Calculated properties

SiH₃N(CH₃)₂* dissociation to SiH₂N(CH₃)₂* + H* on the (111) face of Si-terminated CoSi₂ carrying 0.7 diisopropyl-diazabutadiene per nm², 1.49 nm² cell, iPr-dad: 1,4-diisopropyl-1,4-diazabutadiene; rev-vdW-DF2 (remark: this method missed its lab check on clean surfaces' barriers; it may split as it lands; the saddle is mainly another motion than the bond's breaking); energy barrier for the surface reaction from the adsorbed initial state: 0.53 eV
an adlayer of chd on Ir(100), 1.19 nm² cell, chd: 1,3-cyclohexadiene; RPBE//rev-vdW-DF2 (remark: not checked against measurements; at best metastable in rev-vdW-DF2; a forced packing, past saturation); mean adsorption energy per adsorbate at 4.2 per nm² (negative values mean binding): 0.37 eV; mean adsorption energy per adsorbate at 5.0 per nm² (negative values mean binding): 1.34 eV
thermal ALD of Ti5Si3 on Si/Ti-terminated Ti5Si3(0001) from Ti(CH3)Cl3, then SiH3Cl, doses: 10 Pa for 2 s then 100 Pa for 10 s, with 5 s purges; a mean-field microkinetic model on r2SCAN+rVV10//rev-vdW-DF2 (worse than guessing on published processes) (remark: this model missed its lab check; growth from the precursor alone may be false; the model has no sink for the precursor's carbon, so any that stays limits growth; saturation is unsure, as dense layers rebuild the surface; no growth of Ti5Si3, with solid SiC favoured; that may be false, as this functional puts deposition too far uphill); net Si GPC at 300 °C: 0.00 atoms/nm²; net Ti GPC at 300 °C: 0.00 atoms/nm²; net Si GPC at 400 °C: 0.00 atoms/nm²; net Ti GPC at 400 °C: 0.00 atoms/nm²
hexagonal La₂O₃, Sn_{La}, charge -2, spin 1/2, about C1 symmetry, nucleus: O with 4 La at 2.34 to 2.58 Å, 3.46 Å from the atom with the most spin; HSE06 (remark: this charge is never the stable one); oxygen-17 hyperfine interaction tensor eigenvalue closest to zero: -6.76 MHz; ¹⁷O A-tensor eigenvalue of intermediate magnitude: -6.95 MHz; principal component of A(¹⁷O) with the largest absolute value: -20.0 MHz; core correction A1c to the ¹⁷O Fermi-contact hyperfine coupling: 3.36 MHz